DFT results

* P4/mmm TaRu(101) on Fm-3m CeO2(110): r²SCAN+rVV10 minimum interfacial distance 2.03 Å, interfacial dipole energy 1.35 eV
* AuMg on top of amorphous SiO<sub>2</sub>: r²SCAN with HSE06 band edges (remark: a learned potential made the glass; doubtful) hole Schottky barrier 5.70 eV